Computed values

| Formula | Case | Method | Remark | Result |
|---|---|---|---|---|
| surface reaction SiCl4(ads) → SiCl3(ads) + Cl(ads) on Co/Si-terminated CoSi(100) with 13.7 Si adatoms per nm² | A = 1.17 nm² | optB88-vdW//rev-vdW-DF2 | the same calculation in rev-vdW-DF2 missed its lab check on clean surfaces' barriers; the saddle is mainly another motion than the bond's breaking | Ea from the adsorbed reactant 0.58 eV; energy of the activated complex relative to the reactant in the gas phase 0.02 eV |
| periclase (magnesia) | Li atom occupying a Mg lattice site, charge +1, spin 1, about Cs symmetry, nucleus: O with 6 Mg at 2.08 to 2.14 Å, 2.95 Å from the atom with the most spin, mean of 2 alike | HSE06 | HSE06, which gave the structure, may spread the hole too far | ¹⁷O isotropic hyperfine coupling constant -1.30 MHz; anisotropic ¹⁷O hyperfine coupling constant b (A∥ = a + 2b) -3.63 MHz; ¹⁷O quadrupole coupling constant -1.01 MHz; asymmetry parameter η 0.32; site spin magnetisation (Voronoi-cell integration) 0.042 electrons; net s-electron spin within the atom's projector augmented-wave sphere 0.001 electrons |